First-principles data

Crystal  Symmetry  Case  Method  Theoretical lowest direct band-gap energy E_dir [eV]
BaSrZr2O6  Pmm2  +3% [001] uniaxial strain, lateral dimensions fixed  PBEsol0  5.950
Hf4SSe7  -  sheet  r2SCAN  1.008